Simulation summary

formula & space group & theory & result \\
\hline
U2Ru3Ga intermetallic & R-3m, no. 166 & DFT (r2SCAN) & signed spin polarisation of the current (majority +, minority −) -11 %; minimum directional plasma frequency 2.90 eV; intraband plasma frequency maximised over crystal directions 3.65 eV; electron mean free path–resistivity product λρ_0 13.2 10⁻¹⁶ Ω m²; ρ0λ along the optimal transport axis 10.2 10⁻¹⁶ Ω m²; resistivity times electron mean free path along the axis where the product is largest 15.5 10⁻¹⁶ Ω m² \\
YAl2Ge2 (yttrium aluminum germanide) & P-3m1, no. 164 & DFT (r2SCAN) & resistivity ρ at 300 K 18 μΩ·cm \\
Hf2TaO2N3 & Cmcm & r²SCAN with independent particles and HSE06's gap, at long wavelengths & Δn(ω→0) in the IPA 0.358; static refractive index in the independent-particle approximation 2.43 \\
anti-post-perovskite V3PN & - & DFT (r2SCAN) & mass density 5.99 g/cc; ΔE vs. competing phases 17 meV atom⁻¹; crystal binding energy relative to isolated atoms 5.49 eV atom⁻¹; total DOS at the Fermi energy 0.63 per eV per atom \\